Relaxed structures from a DFT study of interstitial O near the interface of SiO2 on Si(111)

They can include metastable forms and reference structures, such as a clean host or a free molecule. Learned potentials proposed many of the starting structures, and made any amorphous part.

A periodic cell (H6O86Si182, charge -1, net moment 1 μB), relaxed in r2SCAN:
274
Lattice="11.5491 0 0 0 13.3358 0 -0.2515 0.7446 30.4363" pbc="T T T"
O 8.609 6.515 0.365
Si 9.574 3.546 0.524
Si 7.166 7.248 0.549
Si 7.573 0.233 0.585
Si 11.447 0.277 0.692
Si 1.959 3.476 0.717
Si 0.135 6.905 0.744
Si 3.717 6.944 0.702
Si 1.821 10.299 0.707
Si 9.579 10.296 0.693
Si 5.542 10.442 0.701
Si 3.762 0.448 0.777
Si 5.683 3.639 0.775
Si 9.739 5.746 1.285
Si 7.638 2.48 1.375
Si 11.487 2.49 1.43
Si 7.513 9.357 1.397
Si 1.85 12.537 1.432
Si 1.931 5.718 1.528
Si 5.614 5.862 1.519
Si 11.472 9.144 1.496
Si 3.725 9.174 1.483
Si 9.513 12.516 1.456
Si 5.638 12.604 1.509
Si 3.824 2.554 1.739
Si 9.531 5.856 3.688
Si 7.623 2.501 3.764
Si 11.454 2.53 3.802
Si 3.749 9.183 3.835
Si 7.588 9.229 3.771
Si 11.459 9.172 3.837
Si 1.83 12.533 3.802
Si 9.518 12.524 3.814
Si 1.862 5.801 3.87
Si 5.668 5.861 3.863
Si 5.669 12.544 3.858
Si 3.775 2.532 4.029
Si 7.624 4.739 4.545
Si 1.807 1.403 4.647
Si 9.533 1.409 4.597
Si 11.431 4.749 4.587
Si 1.832 8.049 4.607
Si 5.686 8.095 4.611
Si 9.504 8.069 4.551
Si 3.74 11.413 4.619
Si 7.596 11.422 4.62
Si 11.45 11.411 4.589
Si 5.72 1.408 4.67
Si 3.773 4.758 4.729
Si 7.62 4.742 6.917
Si 9.518 8.065 6.932
Si 11.448 11.407 6.948
Si 1.812 1.395 7.003
Si 5.706 1.398 7.012
Si 9.529 1.408 6.96
Si 11.447 4.741 6.952
Si 1.832 8.058 6.96
Si 5.686 8.084 6.971
Si 3.747 11.408 6.98
Si 7.606 11.409 6.974
Si 3.764 4.744 7.052
Si 9.523 3.632 7.741
Si 7.602 6.955 7.75
Si 11.447 6.962 7.742
Si 1.812 10.283 7.738
Si 9.53 10.288 7.743
Si 3.755 0.295 7.778
Si 7.621 0.283 7.778
Si 11.431 0.281 7.772
Si 1.814 3.627 7.769
Si 5.712 3.63 7.756
Si 3.759 6.974 7.776
Si 5.678 10.304 7.767
Si 3.752 0.291 10.145
Si 7.611 0.276 10.127
Si 11.426 0.276 10.129
Si 1.823 3.621 10.124
Si 5.717 3.622 10.1
Si 9.526 3.632 10.096
Si 3.759 6.958 10.122
Si 7.604 6.955 10.119
Si 11.462 6.958 10.107
Si 1.806 10.272 10.091
Si 5.681 10.3 10.126
Si 9.536 10.292 10.111
Si 3.781 2.541 10.882
Si 7.625 2.494 10.9
Si 11.431 2.51 10.886
Si 1.836 5.841 10.913
Si 5.673 5.829 10.906
Si 9.539 5.855 10.891
Si 3.74 9.185 10.873
Si 7.614 9.186 10.898
Si 11.438 9.167 10.932
Si 1.806 12.486 10.876
Si 5.682 12.518 10.936
Si 9.507 12.503 10.954
Si 11.436 2.505 13.232
Si 3.803 2.561 13.234
Si 9.558 5.856 13.245
Si 3.735 9.178 13.211
Si 1.79 12.466 13.22
Si 7.64 2.483 13.251
Si 1.85 5.834 13.279
Si 5.669 5.812 13.265
Si 7.623 9.183 13.256
Si 11.427 9.155 13.309
Si 5.677 12.519 13.305
Si 9.481 12.508 13.33
Si 1.863 1.394 13.826
Si 5.676 8.065 13.92
Si -0.083 4.718 14.039
Si 7.641 4.714 13.954
Si 3.727 11.387 14.006
Si 5.698 1.43 14.067
Si 9.544 1.403 14.14
Si 9.494 8.044 14.138
Si 1.837 8.058 14.05
Si 11.393 11.383 14.082
Si 3.748 4.745 14.182
Si 7.565 11.369 14.158
Si 1.902 1.364 16.105
Si 5.678 8.06 16.225
Si 7.677 4.682 16.271
Si 3.686 11.374 16.343
Si 5.705 1.446 16.431
Si -0.052 4.719 16.392
Si 1.85 8.057 16.404
Si 11.317 11.36 16.448
Si 9.57 1.414 16.546
Si 9.469 7.983 16.541
Si 3.75 4.754 16.628
Si 7.511 11.331 16.561
Si 0.047 13.62 17.043
Si 3.765 13.607 17.028
Si 1.795 3.461 17.148
Si 7.45 6.834 17.136
Si 1.724 10.294 17.108
Si 5.783 3.697 17.215
Si -0.062 6.934 17.184
Si 5.508 10.184 17.208
Si 7.585 13.607 17.204
Si 9.585 3.687 17.281
Si 3.835 7.078 17.272
Si 9.416 10.183 17.38
H 3.676 13.622 18.507
O 0.578 13.759 18.605
O 1.53 2.98 18.723
O 6.969 6.552 18.699
O 1.6 10.331 18.738
O 6.113 3.998 18.814
O 4.145 7.475 18.846
O 5.17 9.918 18.797
O 7.417 13.662 18.836
O 9.678 3.907 18.923
O 9.371 9.998 19.019
Si 1.181 1.612 19.526
Si 0.202 6.796 19.511
Si 6.575 5.306 19.685
H 1.281 5.83 19.824
Si 4.577 8.76 19.815
O 10.328 6.221 20.107
O 0.62 8.265 20.092
Si 1.629 9.544 20.149
Si 8.026 13.185 20.245
O 2.48 1.067 20.296
Si 9.514 4.818 20.275
O 9.581 13.608 20.309
O 7.843 11.592 20.421
O 7.93 5.011 20.517
O 3.155 9.185 20.474
Si 8.8 10.273 20.533
O 0.05 1.88 20.634
O 5.37 5.601 20.711
O 5.61 8.524 20.976
O 8.044 9.029 21.182
O 1.135 10.58 21.269
O 7.333 0.682 21.417
Si 10.657 0.797 21.388
O 4.763 1.002 21.403
O 10.061 10.666 21.458
O 10.053 4.103 21.601
Si 3.224 1.327 21.694
O -0.075 12.847 21.901
Si -0.111 11.234 22.035
O 3.025 2.865 22.195
Si 5.303 5.983 22.294
Si 6.807 8.672 22.257
Si 6.043 0.765 22.355
O 10.074 1.674 22.625
O 1.267 6.747 22.606
O 6.456 7.038 22.633
O 3.854 6.589 22.723
O 6.177 10.132 22.815
Si 10.541 3.223 22.853
O 2.644 13.712 22.879
O 0.583 3.331 22.974
H 0.438 7.015 23.009
O 5.555 4.601 23.105
O 5.866 12.734 23.156
O 6.213 2.027 23.324
Si 2.106 3.337 23.458
Si 2.508 6.333 23.569
O 0.017 10.843 23.585
O 7.792 8.553 23.716
Si 6.116 11.314 23.881
O 2.508 4.778 23.988
Si 6.03 3.427 24.081
O 9.96 3.767 24.249
Si 2.256 0.684 24.43
O 8.712 6.076 24.412
O 2.323 2.278 24.662
O 0.734 13.579 24.687
O 7.428 3.776 24.793
Si 7.78 7.375 24.786
O 4.851 11.089 24.864
O 7.399 11.541 24.879
H 9.847 13.032 24.911
Si 8.801 4.582 25.009
O 2.379 7.1 24.992
Si 0.743 10.57 24.986
O 2.32 10.89 24.973
O 4.939 3.185 25.258
O 0.621 9.008 25.32
O 6.382 6.714 25.436
O 3.305 13.261 25.399
Si 3.569 11.673 25.614
Si 11.106 13.021 25.65
Si 1.544 7.93 26.081
O 8.458 8.037 26.128
O 0.035 11.525 26.085
Si 7.591 11.837 26.451
O 9.115 4.639 26.609
O 7.572 13.418 26.814
Si 5.103 3.279 26.857
Si 5.945 6.232 26.923
O 8.994 11.192 26.945
O 0.481 7.116 27.003
O 10.965 13.933 26.966
O 2.589 8.594 27.127
O 5.928 4.638 27.158
O 3.79 11.441 27.207
O 4.471 6.776 27.284
O 6.422 11.152 27.311
O 5.889 2.002 27.455
O 3.667 3.336 27.582
O 8.462 2.36 27.716
Si 8.317 7.706 27.692
Si 7.282 1.289 27.844
O 10.927 3.119 27.794
O 1.583 1.784 27.91
Si 9.402 3.654 27.857
O 10.75 9.363 27.895
Si -0.015 1.641 28.035
O 7.017 6.813 28.005
Si 3.82 8.048 28.021
Si 5.041 10.823 28.032
Si 11.08 7.773 28.138
O 4.914 9.22 28.137
O 9.677 6.975 28.187
Si 9.401 10.236 28.175
O 8.228 9.136 28.472
Si 2.705 2.659 28.672
O 9.182 4.327 29.314
O 7.226 0.778 29.386
O 11.115 1.068 29.488
O 3.341 7.622 29.5
O 9.528 11.157 29.496
O 5.074 11.429 29.524
O 3.529 1.612 29.611
O 1.996 3.84 29.559
O 0.244 7.634 29.572
H 5.256 4.366 29.733
H 1.569 11.01 29.651

A periodic cell (H6O86Si182, charge -2), relaxed in r2SCAN:
274
Lattice="11.5491 0 0 0 13.3358 0 -0.2515 0.7446 30.4363" pbc="T T T"
Si 7.569 0.155 0.647
Si 9.496 3.599 0.593
Si 9.512 10.207 0.64
Si 11.384 0.235 0.692
Si 1.907 3.414 0.727
Si 7.553 6.811 0.72
Si 11.498 6.845 0.689
Si 1.813 10.245 0.72
Si 5.555 10.295 0.664
Si 3.726 0.349 0.787
Si 5.62 3.562 0.792
Si 3.684 6.951 0.766
Si 7.528 9.113 1.321
Si 7.593 2.427 1.382
Si 11.414 2.468 1.437
Si 11.438 9.095 1.438
Si 1.798 12.485 1.444
Si 1.835 5.691 1.456
Si 5.609 5.793 1.519
Si 9.529 5.789 1.468
Si 9.493 12.42 1.472
Si 5.625 12.484 1.492
Si 3.709 9.152 1.566
Si 3.774 2.468 1.741
Si 7.578 9.132 3.728
Si 7.611 2.453 3.771
Si 11.441 2.474 3.811
Si 1.832 5.759 3.822
Si 9.536 5.795 3.82
Si 11.441 9.12 3.8
Si 1.813 12.481 3.815
Si 5.659 12.479 3.847
Si 9.516 12.454 3.824
Si 5.655 5.811 3.862
Si 3.743 9.155 3.894
Si 3.76 2.473 4.028
Si 9.522 1.351 4.6
Si 7.6 4.684 4.584
Si 11.448 4.685 4.627
Si 1.812 8.001 4.598
Si 5.682 8.039 4.624
Si 9.501 8.029 4.58
Si 7.587 11.339 4.589
Si 11.446 11.347 4.6
Si 1.796 1.351 4.657
Si 5.712 1.351 4.662
Si 3.748 4.713 4.696
Si 3.731 11.382 4.651
Si 7.621 4.704 6.946
Si 1.82 1.359 7.011
Si 5.714 1.36 7.005
Si 9.538 1.365 6.962
Si 3.767 4.715 7.025
Si 11.466 4.701 6.979
Si 1.833 8.023 6.954
Si 5.701 8.047 6.98
Si 9.53 8.034 6.953
Si 3.756 11.382 7.005
Si 7.615 11.354 6.954
Si 11.459 11.361 6.959
Si 9.536 3.593 7.747
Si 7.629 0.237 7.763
Si 11.444 0.241 7.778
Si 3.769 0.27 7.79
Si 1.836 3.593 7.776
Si 5.708 3.596 7.755
Si 3.767 6.942 7.767
Si 7.614 6.924 7.769
Si 11.46 6.928 7.758
Si 1.825 10.244 7.752
Si 5.692 10.268 7.774
Si 9.539 10.251 7.757
Si 7.64 0.253 10.114
Si 11.457 0.254 10.134
Si 1.858 3.608 10.124
Si 5.733 3.608 10.1
Si 9.555 3.612 10.099
Si -0.057 6.939 10.121
Si 3.786 6.942 10.113
Si 7.63 6.939 10.138
Si 1.838 10.25 10.107
Si 5.714 10.28 10.133
Si 9.56 10.263 10.12
Si 3.787 0.282 10.152
Si -0.079 2.494 10.88
Si 3.805 2.531 10.897
Si 7.648 2.479 10.886
Si 1.874 5.829 10.92
Si 5.696 5.818 10.913
Si 9.568 5.836 10.901
Si -0.081 9.148 10.949
Si 3.778 9.165 10.883
Si 7.641 9.169 10.928
Si 1.849 12.473 10.876
Si 5.718 12.501 10.936
Si 9.535 12.473 10.941
Si -0.061 2.511 13.221
Si 7.681 2.49 13.233
Si 3.835 2.571 13.246
Si 3.793 9.172 13.224
Si 1.863 12.473 13.218
Si 1.9 5.833 13.285
Si 5.709 5.812 13.274
Si 9.6 5.847 13.252
Si -0.074 9.151 13.328
Si 7.663 9.185 13.294
Si 5.734 12.522 13.303
Si 9.528 12.492 13.304
Si 1.905 1.397 13.85
Si 5.737 1.442 14.04
Si -0.028 4.724 14.043
Si 7.676 4.719 13.966
Si 5.721 8.058 13.968
Si -0.083 11.401 14.048
Si 3.8 11.384 14.015
Si 9.593 1.384 14.068
Si 1.896 8.058 14.06
Si 3.797 4.754 14.212
Si 9.539 8.034 14.155
Si 7.614 11.383 14.19
Si 1.965 1.396 16.136
Si 7.765 4.679 16.278
Si 5.75 8.06 16.289
Si 9.638 1.435 16.426
Si 5.751 1.488 16.39
Si -0.019 4.725 16.388
Si 1.922 8.076 16.414
Si -0.099 11.427 16.398
Si 3.8 11.387 16.358
Si 9.531 7.992 16.557
Si 7.59 11.39 16.615
Si 3.821 4.77 16.672
Si 3.839 13.629 17.025
Si 1.83 10.325 17.084
Si 0.091 13.687 17.062
Si 1.845 3.511 17.16
Si 5.871 3.722 17.236
Si 7.516 6.812 17.193
Si 0.013 6.947 17.171
Si 7.655 13.713 17.155
Si 9.653 3.639 17.317
Si 3.891 7.096 17.327
Si 5.614 10.187 17.268
Si 9.567 10.246 17.258
H 3.772 13.638 18.505
O 0.533 0.546 18.649
O 1.605 3.046 18.737
O 1.761 10.42 18.716
O 7.476 0.673 18.769
O 6.212 3.975 18.84
O 6.996 6.538 18.752
O 9.743 3.678 18.872
O 4.151 7.509 18.929
O 5.304 9.895 18.881
O 9.709 10.159 18.906
Si 0.292 6.895 19.495
Si 1.217 1.706 19.563
Si 6.67 5.26 19.744
H 1.337 5.921 19.872
Si 4.598 8.784 19.869
O 10.381 6.435 20.036
O 8.028 11.835 20.03
O 0.739 8.375 20.06
Si 1.702 9.675 20.145
Si 8.076 13.445 20.145
O 9.599 0.562 20.344
O 2.559 1.117 20.259
Si 8.967 10.549 20.287
O 3.23 9.325 20.548
O 8.039 5.036 20.559
O 0.199 1.995 20.772
O 5.439 5.511 20.77
O 7.991 9.382 20.794
Si 9.474 5.579 21.062
O 5.617 8.521 21.12
O 1.134 10.76 21.193
O 7.243 0.614 21.4
O 10.056 10.827 21.428
Si 10.669 1.011 21.455
O 4.784 1.433 21.55
Si 3.185 1.488 21.697
O 10.299 4.373 21.727
Si 6.848 9.232 21.93
Si -0.102 11.382 22.015
O -0.147 12.996 21.983
O 2.712 2.974 22.139
O 9.187 6.679 22.235
Si 6.064 0.973 22.414
Si 5.271 5.611 22.406
O 1.462 6.824 22.619
O 6.382 10.641 22.573
O 10.016 1.89 22.651
O 3.976 6.534 22.73
O 2.671 13.779 22.842
O 6.712 6.12 22.858
Si 10.492 3.416 22.998
O 5.153 4.127 23.038
H 0.617 7.063 23.007
O 7.514 8.467 23.204
Si 8.002 6.922 23.299
O 5.636 13.007 23.251
O 0.474 3.36 23.424
O 6.58 2.074 23.451
O 0.025 10.869 23.532
Si 2.058 3.4 23.566
Si 2.649 6.363 23.653
Si 6.076 11.59 23.838
O 2.516 4.822 24.081
Si 5.982 3.385 24.207
O 9.732 4.004 24.28
Si 2.323 0.719 24.41
O 2.481 2.295 24.674
O 8.569 6.378 24.725
O 4.848 11.053 24.738
O 0.792 13.661 24.711
O 7.349 11.766 24.837
H 9.904 13.071 24.798
O 7.255 4.094 24.873
Si 0.732 10.586 24.946
O 2.318 10.859 24.893
O 2.353 7.162 25.039
Si 8.65 4.806 25.155
O 5.111 5.966 25.153
O 0.561 9.043 25.329
O 3.342 13.221 25.346
O 5.05 2.877 25.422
Si 3.569 11.631 25.535
Si 11.124 13.072 25.6
O 0.048 11.571 26.033
Si 1.449 7.934 26.107
Si 7.542 11.977 26.429
Si 5.502 6.044 26.643
O 9.063 4.669 26.71
O 7.575 13.538 26.834
O 0.298 7.114 26.938
O 8.935 11.272 26.863
O 10.864 13.952 26.925
Si 5.072 3.185 27.003
O 6.851 6.948 26.993
O 3.759 11.38 27.126
O 2.462 8.563 27.203
O 5.817 4.568 27.349
O 6.353 11.288 27.256
O 3.567 3.217 27.586
O 4.316 6.643 27.625
O 5.805 1.946 27.756
O 10.563 9.329 27.803
O 1.484 1.702 27.935
O 8.364 2.441 27.908
O 10.852 3.101 27.873
O 9.346 7.024 27.939
Si 7.252 1.296 27.977
Si -0.115 1.604 28.049
Si 9.351 3.701 27.953
Si 10.796 7.724 28.014
O 4.907 9.171 27.97
Si 9.216 10.201 28.036
Si 5.012 10.777 27.96
Si 7.813 7.557 28.094
Si 3.738 8.049 28.067
O 7.958 9.18 28.08
Si 2.622 2.564 28.687
O 9.201 4.454 29.384
O 9.326 11.017 29.432
O 11.014 0.987 29.488
O -0.145 7.493 29.495
O 5.02 11.282 29.495
O 7.301 13.968 29.456
O 3.436 1.508 29.625
O 1.924 3.75 29.577
O 7.219 7.197 29.559
O 3.246 7.916 29.599
H 1.623 10.959 29.665
H 5.206 4.304 29.751

A periodic cell (H6O86Si182, charge -2), relaxed in r2SCAN:
274
Lattice="11.5491 0 0 0 13.3358 0 -0.2515 0.7446 30.4363" pbc="T T T"
Si 7.571 0.196 0.599
Si 9.545 3.637 0.599
Si 11.43 0.264 0.723
Si 1.969 3.436 0.706
Si 0.008 6.863 0.716
Si 3.766 6.924 0.667
Si 1.863 10.261 0.719
Si 5.622 10.307 0.689
Si 9.624 10.29 0.66
Si 3.786 0.376 0.773
Si 5.69 3.601 0.771
Si 7.757 6.885 0.783
Si 7.627 9.18 1.326
Si 7.645 2.45 1.377
Si 11.47 2.503 1.43
Si 1.909 5.714 1.439
Si 5.727 5.853 1.433
Si 1.853 12.508 1.435
Si 3.763 9.132 1.507
Si 11.499 9.114 1.47
Si 5.667 12.501 1.502
Si 9.514 12.486 1.473
Si 9.632 5.788 1.583
Si 3.839 2.501 1.721
Si 7.634 9.166 3.728
Si 7.646 2.467 3.768
Si 11.487 2.491 3.809
Si 1.893 5.768 3.814
Si 5.719 5.833 3.8
Si 11.486 9.132 3.821
Si 1.856 12.494 3.806
Si 9.536 12.488 3.825
Si 9.624 5.783 3.904
Si 3.782 9.139 3.851
Si 5.694 12.492 3.854
Si 3.803 2.492 4.013
Si 1.838 1.364 4.649
Si 9.559 1.376 4.602
Si 7.643 4.697 4.581
Si 1.857 8.006 4.599
Si 9.543 8.041 4.596
Si 5.73 8.051 4.598
Si 3.764 11.372 4.625
Si 7.622 11.359 4.606
Si 11.473 11.371 4.586
Si 5.745 1.364 4.663
Si -0.019 4.682 4.67
Si 3.817 4.734 4.677
Si 7.634 4.708 6.943
Si 11.471 11.379 6.948
Si 1.841 1.366 7.007
Si 5.727 1.366 7.008
Si 9.553 1.38 6.964
Si -0.041 4.699 7.011
Si 3.797 4.722 7.016
Si 1.857 8.026 6.955
Si 9.55 8.05 6.965
Si 5.719 8.052 6.963
Si 3.77 11.378 6.985
Si 7.63 11.369 6.965
Si 1.834 10.252 7.739
Si 7.642 0.25 7.771
Si 3.779 0.265 7.785
Si 11.456 0.255 7.774
Si 1.872 3.592 7.795
Si 5.727 3.599 7.763
Si 9.553 3.604 7.75
Si 3.788 6.946 7.767
Si 7.628 6.929 7.761
Si 11.479 6.936 7.761
Si 5.702 10.271 7.766
Si 9.555 10.27 7.765
Si 7.628 0.257 10.123
Si 11.445 0.261 10.132
Si 1.861 3.601 10.144
Si 5.729 3.603 10.108
Si 9.547 3.614 10.103
Si -0.064 6.944 10.123
Si 3.78 6.94 10.116
Si 7.623 6.939 10.129
Si 1.824 10.254 10.095
Si 5.701 10.28 10.127
Si 9.554 10.282 10.129
Si 3.772 0.273 10.153
Si 3.805 2.519 10.908
Si 7.642 2.477 10.902
Si 11.456 2.496 10.891
Si 1.861 5.827 10.923
Si 5.69 5.814 10.912
Si 9.558 5.839 10.899
Si 3.759 9.167 10.875
Si 7.632 9.171 10.908
Si 11.456 9.155 10.947
Si 1.822 12.471 10.882
Si 5.702 12.499 10.94
Si 9.524 12.493 10.965
Si -0.097 2.503 13.238
Si 3.748 9.173 13.213
Si 1.797 12.462 13.227
Si 7.651 2.477 13.255
Si 3.816 2.554 13.256
Si 1.866 5.833 13.288
Si 5.679 5.809 13.271
Si 9.569 5.851 13.252
Si 7.634 9.179 13.266
Si 11.438 9.153 13.324
Si 5.692 12.512 13.31
Si 9.492 12.507 13.34
Si 1.874 1.389 13.844
Si 5.685 8.062 13.933
Si -0.07 4.718 14.044
Si 7.649 4.711 13.959
Si 3.738 11.386 14.004
Si 5.71 1.424 14.077
Si 9.558 1.405 14.147
Si 9.503 8.039 14.148
Si 1.851 8.058 14.061
Si 11.4 11.384 14.099
Si 3.759 4.745 14.196
Si 7.577 11.364 14.171
Si 1.905 1.371 16.125
Si 5.679 8.073 16.24
Si 7.672 4.692 16.276
Si 3.687 11.386 16.338
Si 5.709 1.453 16.438
Si -0.046 4.734 16.397
Si 1.857 8.072 16.413
Si 9.47 7.986 16.549
Si 11.312 11.373 16.468
Si 9.579 1.43 16.551
Si 3.753 4.77 16.642
Si 7.517 11.337 16.577
Si 3.77 13.614 17.042
Si 1.726 10.312 17.11
Si 0.05 13.635 17.07
Si 1.797 3.476 17.157
Si 5.781 3.704 17.225
Si 7.445 6.841 17.152
Si -0.055 6.951 17.189
Si 5.502 10.202 17.216
Si 7.593 13.621 17.199
Si 9.584 3.709 17.281
Si 3.837 7.099 17.298
Si 9.413 10.178 17.406
H 3.682 13.619 18.522
O 0.57 13.79 18.633
O 1.524 3.007 18.731
O 6.946 6.558 18.707
O 1.603 10.369 18.737
O 6.101 4.006 18.824
O 5.136 9.955 18.798
O 7.425 13.692 18.826
O 9.671 3.952 18.917
O 4.137 7.51 18.868
O 9.358 9.958 19.04
Si 0.173 6.851 19.524
Si 1.171 1.649 19.552
Si 6.546 5.317 19.704
Si 4.558 8.805 19.838
H 1.237 5.882 19.873
O 10.275 6.293 20.074
O 0.582 8.327 20.096
Si 1.607 9.598 20.159
Si 8.021 13.203 20.238
O 2.474 1.116 20.324
Si 9.494 4.872 20.264
O 9.561 13.673 20.334
O 7.852 11.607 20.373
O 7.909 5.021 20.521
O 3.125 9.216 20.488
Si 8.795 10.286 20.554
O 0.039 1.939 20.651
O 5.333 5.601 20.719
O 5.594 8.613 20.996
O 8.052 9.069 21.261
O 1.119 10.66 21.257
O 7.287 0.661 21.399
Si 10.628 0.88 21.418
O 10.059 10.73 21.447
O 4.741 1.129 21.465
O 10.081 4.181 21.575
Si 3.19 1.406 21.735
O -0.106 12.925 21.926
Si -0.124 11.309 22.039
O 2.95 2.941 22.219
Si 5.305 6.014 22.31
Si 6.785 8.719 22.313
Si 6.039 0.831 22.376
O 6.486 7.053 22.543
O 10.039 1.777 22.638
O 1.277 6.778 22.584
O 3.866 6.642 22.758
O 6.167 10.229 22.799
Si 10.495 3.334 22.877
O 2.606 13.782 22.908
O 0.532 3.422 23.049
H 0.458 7.081 22.984
O 5.526 4.623 23.117
O 5.8 12.821 23.194
O 6.362 2.106 23.284
Si 2.063 3.413 23.506
Si 2.503 6.401 23.587
O 0.001 10.916 23.584
O 7.638 8.601 23.825
Si 6.081 11.385 23.893
O 2.499 4.849 24.032
Si 6.044 3.46 24.088
O 9.866 3.947 24.214
Si 2.209 0.746 24.462
O 2.28 2.34 24.696
O 8.641 6.25 24.684
O 0.683 13.655 24.711
O 7.379 3.894 24.861
O 4.809 11.142 24.866
O 7.365 11.635 24.878
H 9.808 13.067 24.882
O 2.307 7.204 24.978
Si 7.611 7.511 25.001
Si 0.7 10.623 24.997
O 2.282 10.922 24.99
Si 8.749 4.705 25.103
O 4.93 3.055 25.2
O 6.153 6.734 25.328
O 0.523 9.064 25.304
O 3.249 13.304 25.421
Si 3.527 11.715 25.63
Si 11.046 13.071 25.654
Si 1.44 7.99 26.085
O 0.002 11.586 26.09
O 7.998 8.232 26.38
Si 7.573 11.925 26.452
O 9.128 4.575 26.672
Si 5.022 3.234 26.804
Si 5.674 6.265 26.804
O 7.584 13.515 26.806
O 8.977 11.298 26.944
O 5.688 4.67 27.046
O 0.392 7.136 26.974
O 10.857 13.983 26.964
O 4.172 6.783 27.138
O 2.439 8.698 27.15
O 3.752 11.488 27.222
O 6.372 11.288 27.301
O 5.893 2.059 27.487
O 3.573 3.189 27.503
Si 7.265 1.324 27.897
O 8.447 2.4 27.942
O 10.926 3.115 27.924
O 6.628 6.852 27.928
O 9.488 7.005 27.897
Si 3.717 8.098 27.942
O 10.654 9.373 27.868
O 1.526 1.669 27.966
Si 9.41 3.686 27.971
Si 8 7.746 28.044
Si 10.874 7.754 28.043
O 4.879 9.216 27.954
Si 5.019 10.822 27.992
Si -0.077 1.606 28.088
Si 9.339 10.293 28.161
O 8.095 9.353 28.538
Si 2.676 2.558 28.667
O 7.153 0.72 29.406
O 9.232 4.451 29.391
O 11.053 0.99 29.522
O -0.057 7.523 29.531
O 3.35 7.716 29.469
O 9.606 11.223 29.479
O 5.052 11.295 29.532
O 3.535 1.534 29.604
O 2.007 3.76 29.557
H 5.277 4.284 29.727
O 7.973 7.301 29.742
H 1.63 10.975 29.663
